* Ti3Ru3AsP2 (P3): r²SCAN+rVV10 calculated density 7.70 g/cm³, decomposition energy (negative if stable) 22 meV/atom, atomisation energy per atom 6.00 eV/atom, DOS(EF) 0.81 per eV per atom
* TlNbI3Br2Cl (P1): r²SCAN+rVV10 calculated density 5.08 g/cm³, decomposition energy (negative if stable) 21 meV/atom, atomisation energy per atom 3.08 eV/atom
* HgNiPtO4 (P4_122): r²SCAN+U calculated density 9.90 g/cm³, decomposition energy (negative if stable) -22 meV/atom
* NiMn2N3 (Immm): DFT-r2SCAN calculated density 6.58 g/cm³, decomposition energy (negative if stable) 95 meV/atom, atomisation energy per atom 4.55 eV/atom, DOS(EF) 0.28 per eV per atom
* LaInBiAs (P2_1/m): r²SCAN+rVV10 calculated density 7.93 g/cm³, decomposition energy (negative if stable) 114 meV/atom, atomisation energy per atom 3.94 eV/atom, DOS(EF) 0.23 per eV per atom
* Ag2Ge2Sb2Se5S (Pc): DFT-r2SCAN calculated density 5.68 g/cm³, decomposition energy (negative if stable) 43 meV/atom, atomisation energy per atom 3.06 eV/atom
* BeAl2C2 (R3m): DFT-r2SCAN calculated density 2.87 g/cm³, atomisation energy per atom 5.44 eV/atom
* Mg2Cu3Al8Ge2 (I4/mmm): DFT-r2SCAN calculated density 3.96 g/cm³, decomposition energy (negative if stable) 37 meV/atom, atomisation energy per atom 3.61 eV/atom, DOS(EF) 0.28 per eV per atom
* PbLa4Ti4O15 (P-3c1): DFT-r2SCAN calculated density 6.72 g/cm³, decomposition energy (negative if stable) 31 meV/atom, atomisation energy per atom 6.74 eV/atom
* PtSn3Se4S4 (P-3m1): r²SCAN+rVV10 calculated density 5.85 g/cm³, decomposition energy (negative if stable) 24 meV/atom, atomisation energy per atom 3.78 eV/atom
* Cu3AsO3 (I-43d): r²SCAN+U calculated density 4.84 g/cm³, decomposition energy (negative if stable) 66 meV/atom
* HgCdIn4Se8 (F-43m): DFT-r2SCAN calculated density 6.20 g/cm³, decomposition energy (negative if stable) 19 meV/atom, atomisation energy per atom 2.89 eV/atom
* rock-salt YTe: DFT-r2SCAN calculated density 6.14 g/cm³, decomposition energy (negative if stable) 36 meV/atom, atomisation energy per atom 4.71 eV/atom, DOS(EF) 0.57 per eV per atom
* MoRu3B4 (P-6m2): DFT-r2SCAN calculated density 8.87 g/cm³, decomposition energy (negative if stable) 123 meV/atom, atomisation energy per atom 6.44 eV/atom, DOS(EF) 0.32 per eV per atom
* NiCo2(AsO4)2 (P2_1/c): r²SCAN+U calculated density 4.91 g/cm³, decomposition energy (negative if stable) 12 meV/atom
* ScZnSb (P4/nmm): r²SCAN+rVV10 calculated density 6.02 g/cm³, atomisation energy per atom 3.39 eV/atom, DOS(EF) 0.369 per eV per atom
* ScZr2B2N2 (R-3m): DFT-r2SCAN calculated density 5.92 g/cm³, decomposition energy (negative if stable) 28 meV/atom, atomisation energy per atom 6.97 eV/atom, DOS(EF) 0.14 per eV per atom
* Y2ScIrS6 (P2_1/c): DFT-r2SCAN calculated density 5.07 g/cm³, decomposition energy (negative if stable) 72 meV/atom, atomisation energy per atom 5.52 eV/atom
* InRhS3 (I4_1/amd): DFT-r2SCAN calculated density 4.99 g/cm³, decomposition energy (negative if stable) 25 meV/atom, atomisation energy per atom 4.01 eV/atom
* SrC3Cl (P21/m): DFT-r2SCAN calculated density 3.64 g/cm³, decomposition energy (negative if stable) 16 meV/atom, atomisation energy per atom 6.09 eV/atom, DOS(EF) 0.11 per eV per atom
* Y2TeS2 (P-3m1): DFT-r2SCAN calculated density 4.61 g/cm³, decomposition energy (negative if stable) 23 meV/atom, atomisation energy per atom 5.43 eV/atom
* AgCuSiTe3 (Cc): DFT-r2SCAN calculated density 5.73 g/cm³, decomposition energy (negative if stable) 26 meV/atom, atomisation energy per atom 3.14 eV/atom
* Bi2Ti2O7 (Ima2): r²SCAN+U calculated density 7.25 g/cm³, decomposition energy (negative if stable) 13 meV/atom
* La4MgRu (F-43m): DFT-r2SCAN calculated density 6.16 g/cm³, decomposition energy (negative if stable) -6 meV/atom, atomisation energy per atom 4.19 eV/atom, DOS(EF) 0.93 per eV per atom
* MnAg2 (I4/mmm): DFT-r2SCAN calculated density 8.96 g/cm³, decomposition energy (negative if stable) 49 meV/atom, atomisation energy per atom 2.96 eV/atom, DOS(EF) 0.37 per eV per atom
* CaSn2O5 (Cmcm): DFT-r2SCAN calculated density 5.20 g/cm³, decomposition energy (negative if stable) 96 meV/atom, atomisation energy per atom 4.99 eV/atom
* Zr2TiIr3BiSb2 (I-4m2): DFT-r2SCAN calculated density 11.10 g/cm³, decomposition energy (negative if stable) 30 meV/atom, atomisation energy per atom 5.90 eV/atom
* Ti2MoCu (P4/mmm): DFT-r2SCAN calculated density 7.03 g/cm³, decomposition energy (negative if stable) 8 meV/atom, atomisation energy per atom 4.85 eV/atom, DOS(EF) 0.91 per eV per atom
* ScAsS3 (Pnma): r²SCAN+rVV10 calculated density 3.21 g/cm³, decomposition energy (negative if stable) 47 meV/atom, atomisation energy per atom 4.45 eV/atom
* BaIr2 (Fd-3m): DFT-r2SCAN calculated density 14.19 g/cm³, atomisation energy per atom 5.55 eV/atom, DOS(EF) 0.695 per eV per atom
* Be2SiO4 (I-4): DFT-r2SCAN calculated density 3.06 g/cm³, decomposition energy (negative if stable) 109 meV/atom, atomisation energy per atom 6.26 eV/atom [measured: Be2SiO4 (phenakite, R-3): density = 3 g/cm³ (natural, approximate)]
* CsK8Br (P4/nmm): optB86b-vdW calculated density 1.32 g/cm³, decomposition energy (negative if stable) 17 meV/atom, DOS(EF) 0.64 per eV per atom